Simulation summary

* reaction Ni(CO)4* → Ni(CO)3* + CO* on Al/Ni-terminated NiAl(110) precovered with 6.4 CO per nm², 0.94 nm² surface supercell: harmonic transition-state theory on RPBE//rev-vdW-DF2 (remark: any barrier to entering the layer is left out; may be too fast, as any rise to the separated fragments isn't counted) common logarithm of the reaction probability per surface collision from the gas phase at 300 °C, layer blocking not included -24.0
* aqueous conversion of [Te(OH)3(H2O)2]⁺ (distorted square pyramidal, singlet) to [Te(OH)3(H2O)3]⁺ (octahedral, singlet), water gained or lost referenced to the liquid: r²SCAN-D4/SMD//B3LYP-D4 with no outer waters (remark: not checked against measurements) ΔG° at 25 °C 3.5 kJ mol⁻¹
* adsorbate-free Rh (111) facet, F atom (bonded to Mo; F-Mo 1.85 Å) of intact adsorbed MoF6, surface concentration Γ = 1.01 nm⁻²: r²SCAN ΔSCF on r²SCAN+rVV10 geometries (remark: its lab check passed, but had no case like this) F 1s core-level binding energy (CLBE, Fermi-level reference, aligned to one measured peak) 683.41 eV
* multilayer MoS₂ (N = 4 layers) in AbA/BcB/CaC/AbA registry, bottom-up stacking notation, uppercase anions, clamped-ion calculation with symmetric dual-gate doping and 300 K carriers: LDA (remark: not checked against measurements) fraction of carriers in layer 1 from the bottom at a hole density of 3×10¹³ cm⁻² 0.08, fraction of carriers in layer 2 from the bottom at a hole density of 3×10¹³ cm⁻² 0.27, fraction of carriers in layer 3 from the bottom at a hole density of 3×10¹³ cm⁻² 0.42, fraction of carriers in layer 4 from the bottom at a hole density of 3×10¹³ cm⁻² 0.23, fraction of carriers in layer 1 from the bottom at a hole density of 1×10¹³ cm⁻² 0.04, fraction of carriers in layer 2 from the bottom at a hole density of 1×10¹³ cm⁻² 0.25